Ag2SnTeSe2 [Cc, #9]
functional: HSE06
calculated band gap: 0.7 eV

K2B4O7 [P-1, #2]
functional: r2SCAN
calculated band gap: 5.5 eV

SbAsSe3 [Pnma, #62]
functional: G0W0 with spin-orbit coupling
calculated band gap: 0.9 eV

lithium beryllium iodide Li2BeI4 [I-42m, #121]
functional: HSE06
calculated band gap: 5.3 eV

D022 HfGa3
functional: r2SCAN
calculated band gap: 0.0 eV

AlPSe2S2 [P222, #16]
functional: r2SCAN
calculated band gap: 1.9 eV

strontium yttrium osmium oxide Sr2YOsO6 [P4/mnc, #128]
functional: HSE06
calculated band gap: 2.1 eV

barium yttrium copper telluride BaYCuTe3 [Cmcm, #63]
functional: HSE06
calculated band gap: 1.2 eV